First-principles data

| Formula | System | Functional | Remark | Spin polarization near EF [%] | Total magnetization of the cell [μ_B] |
|---|---|---|---|---|---|
| Ti2MnTe6 | arsenic substitutional on tellurium (next to 2 Mn and 1 Ti) in a sheet, 1 out of 18 | HSE06 | doubtful | 38.83 | 9.777 |